Computed values

| crystal | space group | functional | remark | result | observed |
|---|---|---|---|---|---|
| Ca2Mg3Sn4 | Cmce | r2SCAN | - | interband ε2 at 3 eV 14; interband ε2 at 5 eV 4.8 | - |
| tetragonal Ir2TaTiSr | I-4m2 | r2SCAN | - | unscreened free-electron (Drude) plasma energy 3.04 eV; lowest plasmon energy 13.54 eV; αs (opaque sample) 51 %; visible light transmittance of a 10 nm film 31 %; spectral width of the hyperbolic regime 0.00 eV; ⟨ε2^inter⟩ (800–2500 nm) 26 | - |
| K2ZrSi2O7 | P21/c | r2SCAN shifted to the HSE06 gap | - | 589 nm index of refraction with vibration direction nearly normal to (001) 1.67; real part of the refractive index for E ∥ b at 589 nm 1.70; refractive index at 589 nm in a direction 4° from the a axis 1.70 | refractive index = 1.665 (khibinskite, at 589 nm, least principal value) |
| rhombohedral Tb3CeRb4S8 | R-3m | HSE06 | 4f levels left out | calculated band gap 2.8 eV | - |
| PbCl2-type BaBrCl | - | r2SCAN+rVV10 | - | atomic volume 32 Å³ per atom | - |
| K2CeTe3O12 | R-3m | r2SCAN | - | mean K Bader volume 24.2 Å³; mean Ce Bader volume 15.8 Å³; mean Te Bader volume 8.4 Å³; mean O Bader volume 16.2 Å³ | - |
| orthorhombic Ga5NbTi6 | Immm | r2SCAN | - | mean Ti Bader volume 11.8 Å³; mean Nb Bader volume 19.9 Å³; mean Ga Bader volume 19.9 Å³ | - |
| monoclinic In4Se5S | C2/m | r2SCAN+rVV10 | - | occupation n_5s per In atom 1.0; centroid of the occupied In 5s PDOS (EF = 0) -5.89 eV; occupation n_5p per In atom 1.6; occupation n_4p per Se atom 4.5; centroid of the occupied Se 4p PDOS (EF = 0) -2.26 eV; occupation n_3p per S atom 4.7 | - |
| orthorhombic GeSbTe | Pnna | r2SCAN+rVV10 | - | Bader partial charge averaged over Ge sites 0.18 e; Bader partial charge averaged over Sb sites 0.09 e; Bader partial charge averaged over Te sites -0.27 e | - |
| monoclinic VFeO4 | C2/m | HSE06 | - | calculated band gap 3.0 eV | VFeO4 (phase I, P-1): band gap = 2.1 eV |
| Sc2TaRu5B2 | P4/mbm | r2SCAN | - | bulk modulus B 239 GPa | - |
| monoclinic ThCaTl2Te4 | P2/m | r2SCAN | - | r2SCAN Eg w/o SOC 1.00 eV | - |
| rhombohedral PbNa2GeBr6 | R3 | r2SCAN+rVV10 | - | ab-plane hole mass 0.50 m_e; hole effective mass along the c axis 0.52 m_e | - |
| tetragonal NiCo3Mn4 | P4/mmm | r2SCAN | - | density of electronic states at εF 0.64 per eV per atom | - |
| monoclinic Au4MnHf | C2/m | r2SCAN | - | formation enthalpy -0.5 eV/atom | - |
| monoclinic EuSb2F12 | C2 | r2SCAN+rVV10 | - | europium 5d density of states at the Fermi energy per eV per europium atom 0.002; europium 4f density of states at the Fermi energy per eV per europium atom 2.60; antimony 5s density of states at the Fermi energy per eV per antimony atom 0.018; antimony 5p density of states at the Fermi energy per eV per antimony atom 0.001; fluorine 2p density of states at the Fermi energy per eV per fluorine atom 0.003 | - |
| orthorhombic AgY2S | Cmcm | r2SCAN | metallic, and in good metals electrons carry most of the heat | Wiedemann–Franz electronic thermal conductivity at room temperature 18 W/m-K; Pugh's ratio B/G 2.60; longitudinal wave speed cL 4.67 km/s; vt 2.36 km/s; mean sound speed 2.64 km/s; TD 276 K; κ_min 0.64 W/m-K | - |
| tetragonal Pt9Pd2Ru | P4/mmm | r2SCAN | - | density of electronic states at εF 1.45 per eV per atom | - |
| La2Mg4CoIr | Amm2 | r2SCAN | - | maximum spin moment within an atomic sphere 1.64 μB | - |
| triclinic MnTlRb2Cl6 | P-1 | r2SCAN+U+rVV10 | - | formation enthalpy -1.7 eV/atom | - |
| CrPd6Pt | P4/mmm | r2SCAN | metallic, and in good metals electrons carry most of the heat | Pugh's ratio B/G 3.23; longitudinal wave speed cL 4.62 km/s; vt 2.16 km/s; mean sound speed 2.44 km/s; TD 295 K; κ_min 0.82 W/m-K | - |
| CHKN4O | P21/c | r2SCAN+rVV10 shifted to the HSE06 gap | - | direct absorption edge (α = 1 μm⁻¹) 5.09 eV; calculated E_onset − Eg 0.06 eV; direct absorption edge (α = 10 μm⁻¹) 5.26 eV; direct optical absorption coefficient α at λ = 589 nm 0.00 per μm; ideal solar conversion efficiency of a 0.5 micron thick PV cell without phonon-assisted absorption 0.0 % | - |
| SrSi2 | P4332 | r2SCAN | - | spectral reflectance R(λ) at 450 nm 51 %; spectral reflectance R(λ) at 550 nm 50 %; spectral reflectance R(λ) at 633 nm 52 %; spectral reflectance R(λ) at 650 nm 51 % | - |
| tetragonal ZnCoZr2 | P4/mmm | r2SCAN | - | worst-axis ρ0λ 33.7 ×10⁻¹⁶ Ω m² | - |